Calculated properties

| Compound | Symmetry | Method | Change of the mean refractive index with pressure [10⁻³ per GPa] | Largest stress-optic coefficient [per TPa] | Largest acousto-optic figure of merit for longitudinal sound [10⁻¹⁵ s³/kg] | Largest Brillouin figure n⁷p²/ρv [10⁻⁹ m² s/kg] |
|---|---|---|---|---|---|---|
| orthorhombic strontium zirconium trioxide | Pnma, No. 62 | r²SCAN+rVV10 | 0.19 | 5.2 | 0.37 | 38.8 |